Q: What does r2SCAN give for HfFe2Al (Fm-3m, #225) (uniaxial strain ∥ [110]: +1%)?
A: The electronic density of states near the Fermi level (within about 0.2 eV) is 0.980 states/eV per atom, the average Fermi velocity is 2.388 10⁵ m/s, the DOS spin polarization near EF is -46.44 %, the maximum atom-resolved spin moment is 2.337 μB, the strain energy per atom is -2.862 meV/atom and the σ_uniaxial (tensile > 0) is -0.027 GPa.